Calculated properties

α-Ga2O3 (R-3c), P on O's site, charge -1 | HSE06 hybrid DFT | P–Ga distance to the 2 nearest Ga neighbors 2.15 Å | radial force constant kr between P and each of its 2 nearest Ga neighbours 16.1 eV/Å² | 3rd to 4th shortest P–Ga interatomic distance 2.21 Å | P–Ga bond-stretching force constant k (3rd–4th closest Ga atoms) 12.7 eV/Å²
zinc blende GaP | DFT (PBEsol) | P–Ga distance to the 4 nearest Ga neighbors 2.37 Å | radial force constant kr between P and each of its 4 nearest Ga neighbours 6.5 eV/Å²
wurtzite GaN, P incorporated on the N sublattice (P_N), zero net charge | HSE06 hybrid DFT | P–Ga distance to the 3 nearest Ga neighbors 2.18 Å | radial force constant kr between P and each of its 3 nearest Ga neighbours 13.2 eV/Å² | d(P–Ga) for the 4th nearest Ga atom 2.21 Å | spring constant along the line from phosphorus to the 4th closest gallium atom 11.8 eV/Å²
rhombohedral ZnInGaO4 (R3m, #160), P incorporated on the O sublattice (P_O), modeled as an ordered structure, defect of charge -1 at the oxygen site surrounded by 3 Ga and 1 Zn atoms | DFT (PBEsol) (remark: its small supercell probably lowers the symmetry) | P–Ga distance to the 3 nearest Ga neighbors 2.17 Å | radial force constant kr between P and each of its 3 nearest Ga neighbours 13.2 eV/Å² | minimum phosphorus–indium separation r_min 2.49 Å | radial force constant of the shortest P–In pair 7.2 eV/Å² | minimum phosphorus–zinc separation r_min 2.87 Å | radial force constant of the shortest P–Zn pair -0.2 eV/Å²